First-principles data

Task: estimate the DFT (r2SCAN) result for interstitial B at the Σ11 (113)[1-10] symmetric tilt grain boundary in fluorite NiSi2 (lowest-energy interstitial site, one solute atom per 0.72 nm²) (remark: not checked against measurements).
Answer: segregation energy from an interstitial site in bulk NiSi2 (negative if bound) -3.19 eV